DFT results

- nickel iridium gallium germanide (NiIrGaGe) (space group R3): r2SCAN atomic volume 14 Å3/atom
- LiAlSi2N4 (space group I-4): r2SCAN atomic volume 10 Å3/atom
- lutetium indium selenide (Lu3InSe6) (space group Fdd2): PBEsol atomic volume 26 Å3/atom
- Pt2GeSb (space group Pmmn): r2SCAN atomic volume 19 Å3/atom